rearranged form of amorphous Al2O3 with F, recoil ejection of F from the surface, kick along the outward normal to the F atom, which has 2 F-Al bonds to the surface and lies 1.58 Å below the highest atom, 1.11 nm² cell at 0 K, one trajectory after a recoil of 9.44 eV
functional: r²SCAN molecular dynamics
remark: a learned potential made the glass
force pulling the F back (at 5.63 fs): 3.68 eV/Å
force pulling the F back (at 11.9 fs): 3.73 eV/Å
force pulling the F back (at 17.93 fs): 3.09 eV/Å
force pulling the F back (at 26.36 fs): 2.20 eV/Å
force pulling the F back (at 36.29 fs): 1.36 eV/Å
force pulling the F back (at 47.66 fs): 0.82 eV/Å